At the ωB97M-V//ωB97X-D3(BJ) level, the gas-phase dissociative ionization e⁻ + InMe(iPr) → InMe + iPr⁺ + 2 e⁻ (remark: not checked against measurements) shows a reaction threshold energy from thermochemistry at 0 K of 7.95 eV.
At the r2SCAN-D4//ωB97X-D3(BJ) level, the gas-phase dissociative electron attachment e⁻ + CoHF → CoH + F⁻ (remark: not checked against measurements) shows a reaction threshold energy from thermochemistry at 0 K of 1.65 eV.
At the ωB97M-V//ωB97X-D3(BJ) level, the CCl₂I⁺ + Br + 2e⁻ channel in electron ionization of gaseous CCl₂BrI shows a reaction threshold energy from thermochemistry at 0 K of 9.96 eV.
At the ωB97M-V//ωB97X-D3(BJ) level, I atom elimination from RhI₃ upon gas-phase electron capture to leave the RhI₂⁻ anion (remark: not checked against measurements; unsure, as CCSD(T) disagrees; includes a large, rough spin-orbit shift; a ground state's spin is unsure) shows a reaction threshold energy from thermochemistry at 0 K of -2.32 eV.
At the PBE0-D3(BJ)//ωB97X-D3(BJ) level, dissociative ionization of gaseous Al(SiH₃)₂ by electron impact to give Al(SiH₃) + SiH₃⁺ + 2 e⁻ (remark: not checked against measurements) shows a reaction threshold energy from thermochemistry at 0 K of 10.04 eV.
At the r2SCAN-D4//ωB97X-D3(BJ) level, the gas-phase dissociative electron attachment e⁻ + Si(iBu)F2 → Si(iBu)F + F⁻ (remark: not checked against measurements) shows a reaction threshold energy from thermochemistry at 0 K of 2.18 eV.
At the B2GP-PLYP-D3(BJ)//ωB97X-D3(BJ) level, the gas-phase dissociative ionization e⁻ + SnH2(tBu) → SnH2⁺ (as loosely held pieces) + tBu + 2 e⁻ (remark: not checked against measurements) shows a reaction threshold energy from thermochemistry at 0 K of 8.98 eV.
At the ωB97M-V//ωB97X-D3(BJ) level, gas-phase dissociative attachment (e + Hf(NCO)₃ → NCO⁻ + Hf(NCO)₂) (remark: not checked against measurements) shows a reaction threshold energy from thermochemistry at 0 K of 1.71 eV.
According to r2SCAN-D4//ωB97X-D3(BJ), the gas-phase dissociative ionization e⁻ + nBuNH2 → nPr⁺ (rearranged) + CH2NH2 + 2 e⁻ (parent molecule: butylamine) has a reaction threshold energy from thermochemistry at 0 K of 10.30 eV.
According to PBE0-D3(BJ)//ωB97X-D3(BJ), the dissociation of an isolated MoOBr₄ molecule into MoOBr₃ and Br⁻ upon capture of a free electron (remark: not checked against measurements) has a reaction threshold energy from thermochemistry at 0 K of -1.88 eV.
According to r2SCAN-D4//ωB97X-D3(BJ), the gas-phase ion-pair formation e⁻ + Sb(OH)2 → Sb(OH)⁺ + OH⁻ + e⁻ (remark: not checked against measurements) has a reaction threshold energy from thermochemistry at 0 K of 9.79 eV.
According to r2SCAN-D4//ωB97X-D3(BJ), the gas-phase dissociative ionization e⁻ + CrO2H(OiPr) → Cr(O)H(OiPr)⁺ + O + 2 e⁻ (remark: not checked against measurements; the double hybrid and the other functionals disagree) has a reaction threshold energy from thermochemistry at 0 K of 13.87 eV.
According to B2GP-PLYP-D3(BJ)//ωB97X-D3(BJ), dissociative ionization of gaseous MoBr₂(CO)₂ into MoBr(CO)₂ + Br⁺ + 2 e⁻ by electron impact (remark: not checked against measurements; a ground state's spin is unsure) has a reaction threshold energy from thermochemistry at 0 K of 15.24 eV.
According to ωB97M-V//ωB97X-D3(BJ), the gas-phase dissociative electron attachment e⁻ + SnCl3(OPh) → SnCl2(OPh)⁻ + Cl (remark: not checked against measurements) has a reaction threshold energy from thermochemistry at 0 K of -0.55 eV.
At the ωB97M-V//ωB97X-D3(BJ) level, the gas-phase dissociative ionization e⁻ + AlClBr2 → AlClBr + Br⁺ + 2 e⁻ (remark: not checked against measurements) shows a reaction threshold energy from thermochemistry at 0 K of 15.91 eV.
At the B2GP-PLYP-D3(BJ)//ωB97X-D3(BJ) level, the gas-phase dissociative electron attachment e⁻ + GeH(NMe2) → Ge(NMe2)⁻ + H (remark: not checked against measurements; a ground state's spin is unsure) shows a reaction threshold energy from thermochemistry at 0 K of 2.62 eV.
According to ωB97M-V//ωB97X-D3(BJ), gas-phase dissociative attachment (e + AlH₂(CF₃) → CF₃ + AlH₂⁻) (remark: not checked against measurements) has a reaction threshold energy from thermochemistry at 0 K of 2.41 eV.
According to ωB97M-V//ωB97X-D3(BJ), H atom elimination from SiH₂I upon gas-phase electron capture to leave the SiHI⁻ anion (remark: not checked against measurements) has a reaction threshold energy from thermochemistry at 0 K of 0.99 eV.
At the PBE0-D3(BJ)//ωB97X-D3(BJ) level, H atom elimination from SiHFClBr upon gas-phase electron capture to leave the SiFClBr⁻ anion (remark: not checked against measurements) shows a reaction threshold energy from thermochemistry at 0 K of 0.97 eV.
At the r2SCAN-D4//ωB97X-D3(BJ) level, the gas-phase dissociative ionization e⁻ + GeMe2(tBu) → GeMe(tBu) + CH3⁺ + 2 e⁻ (remark: not checked against measurements) shows a reaction threshold energy from thermochemistry at 0 K of 12.28 eV.
At the ωB97M-V//ωB97X-D3(BJ) level, the gas-phase ion-pair formation e⁻ + Sn(tBu)(NMe2) → Sn(NMe2)⁻ + tBu⁺ + e⁻ (remark: not checked against measurements) shows a reaction threshold energy from thermochemistry at 0 K of 7.90 eV.
At the PBE0-D3(BJ)//ωB97X-D3(BJ) level, the gas-phase dissociative ionization e⁻ + CH2NMe2 → CH3N(CH)CH3⁺ + H + 2 e⁻ (parent molecule: dimethylaminomethyl radical) (remark: not checked against measurements) shows a reaction threshold energy from thermochemistry at 0 K of 10.46 eV.
According to PBE0-D3(BJ)//ωB97X-D3(BJ), the gas-phase electron-impact dissociative ionization e + C₂F₂ → CF⁺ + CF + 2e (parent molecule: difluoroacetylene) has a reaction threshold energy from thermochemistry at 0 K of 14.48 eV.
According to ωB97M-V//ωB97X-D3(BJ), the gas-phase dissociative electron attachment e⁻ + NiCl2(OMe2) → NiCl(OMe2) + Cl⁻ (remark: not checked against measurements) has a reaction threshold energy from thermochemistry at 0 K of -0.23 eV.
According to ωB97M-V//ωB97X-D3(BJ), the gas-phase dissociative electron attachment e⁻ + RuMeCl2 → RuMeCl⁻ + Cl (remark: not checked against measurements) has a reaction threshold energy from thermochemistry at 0 K of 1.40 eV.
At the r2SCAN-D4//ωB97X-D3(BJ) level, the gas-phase dissociative ionization e⁻ + Nb(NtBu)(OH)2 → Nb(OH)2 + NtBu⁺ (rearranged) + 2 e⁻ (remark: not checked against measurements) shows a reaction threshold energy from thermochemistry at 0 K of 10.97 eV.
According to CCSD(T)//ωB97X-D3(BJ), the gas-phase dissociative ionization e⁻ + (SiMeCl2)2 → CH3SiCl2SiCl2CH2⁺ (rearranged) + H + 2 e⁻ (parent molecule: 1,1,2,2-tetrachloro-1,2-dimethyldisilane) (remark: not checked against measurements) has a reaction threshold energy from thermochemistry at 0 K of 10.15 eV.
At the PBE0-D3(BJ)//ωB97X-D3(BJ) level, the gas-phase dissociative electron attachment e⁻ + GeH2Cl2 → GeHCl2⁻ + H (remark: not checked against measurements) shows a reaction threshold energy from thermochemistry at 0 K of 0.34 eV.
At the r2SCAN-D4//ωB97X-D3(BJ) level, the dissociation of an isolated IrCl₂Br molecule into IrCl₂ and Br⁻ upon capture of a free electron (remark: not checked against measurements) shows a reaction threshold energy from thermochemistry at 0 K of -1.04 eV.
According to ωB97M-V//ωB97X-D3(BJ), gas-phase dissociative attachment (e + InF(OH)₂ → OH⁻ + InF(OH)) (remark: not checked against measurements) has a reaction threshold energy from thermochemistry at 0 K of 1.77 eV.
According to B2GP-PLYP-D3(BJ)//ωB97X-D3(BJ), e + BiCl → Bi+ + Cl- + e (ion-pair production, gas phase) (remark: not checked against measurements; an atom's spin-orbit lowering may be too small) has a reaction threshold energy from thermochemistry at 0 K of 6.78 eV.
According to ωB97M-V//ωB97X-D3(BJ), the gas-phase dissociative ionization e⁻ + (COF)2 → CFCFO + O⁺ + 2 e⁻ (parent molecule: oxalyl fluoride) (remark: a ground state's spin is unsure) has a reaction threshold energy from thermochemistry at 0 K of 21.47 eV.